Crystal  Space group  Case  Functional  Remark  Result
Cd3MgS2Se2  P3m1, trigonal  Mg-site Au, 1 of 4 replaced  GGA-PBEsol  -  unit cell dimension a 4.172 Å; lattice parameter c 13.76 Å; mean distance between the dopant and its 4 nearest neighbours 2.547 Å; ΔV_atom/V_atom -0.215 %
Fe3Co3PdPt2Ni3  Pm  -  r²SCAN  doubtful: it includes the strain energy of another functional's geometry  enthalpy of mixing ΔH_mix from the Pm end members FeCoPtNi and FeCoPdNi 0.818 meV atom⁻¹
W4S5Se3  Pm, monoclinic  neutral vacant S site (site 2 of 5), pure-element reservoirs, 24-atom supercell  PBE+D3(BJ)  -  formation energy 3.70 eV
HgCdTe2(100) surface  Pmn2_1, orthorhombic  9.2 Å thick layer  GGA-PBE  -  ionization energy 5.21 eV
Al6WZr  C2/m, monoclinic  Al-site Sn (next to 8 Al, 2 W and 2 Zr), 5.56% Sn-doped, +1% (001) epitaxial strain ({101} in tetragonal indexing)  GGA-PBEsol  -  unit cell dimension a 9.490 Å; length of lattice vector b 3.883 Å; lattice parameter c 7.710 Å; mean distance between the dopant and its 12 nearest neighbours 2.905 Å; ΔV_atom/V_atom 0.767 %
ZnMgSe2(11-20) surface  P3m1, trigonal  6.2 Å thick layer  HSE06@PBE  -  calculated band gap 3.27 eV
indium(I) iodide(001) surface  Cmcm, orthorhombic  7.0 Å thick layer  BLYP  -  electron affinity (EA) 3.20 eV
SnSiC2  P3m1  -  rSCAN  -  calculated width of the largest electronic gap close to EF 1.323 eV; calculated energy separation between the highest filled and lowest empty states 1.323 eV
PtBaSb  P-6m2, hexagonal  neutral vacant Sb site, pure-element reservoirs, 24-atom supercell  LAK  doubtful: it includes the strain energy of another functional's geometry  formation energy 2.33 eV
Al6Co  -  (100) slab, slab thickness ca. 9 Å, Miller indices {310} in the underlying cubic lattice, Ru substitution at the outermost Al positions  r2SCAN+rVV10  -  work function 4.74 eV
CeHfN2  P4/mmm  (110) surface, 9.5 Å film  GGA-PBEsol  -  ⟨dNN⟩ 2.266 Å; vertical distance between the film's topmost and bottommost nuclei 7.384 Å; shortest interatomic distance 2.083 Å
palladium tetrafluoride(100) surface  I4_1md, tetragonal  6.6 Å thick layer  GGA-PBE  -  electron affinity (EA) 8.59 eV
BST50  R3m, rhombohedral  -  PET-OMAD-S (machine-learned potential)  doubtful: the cell and its end members may not have kept one structure  enthalpy of mixing ΔH_mix from the R3m end members BaTiO3 and SrTiO3 7.564 meV atom⁻¹
MoTi(100) surface  Cmmm, orthorhombic  10.9 Å thick layer  SCAN  -  N(E) within ~0.2 eV of EF 1.173 states/eV per atom
YScLaSbO6  R3, rhombohedral  -  GGA-PBE  -  calculated density 5.427 g/cm³; ⟨dNN⟩ 2.207 Å; unit cell dimension a 5.891 Å; lattice parameter c 14.98 Å; mean interatomic distance between yttrium and its 6 nearest neighbouring atoms 2.307 Å; mean interatomic distance between antimony and its 6 nearest neighbouring atoms 2.330 Å
zinc-blende GaSb  F-43m  (110) surface, 10.8 Å film  LAK  doubtful: it includes the strain energy of another functional's geometry  specific surface energy 0.55 J/m^2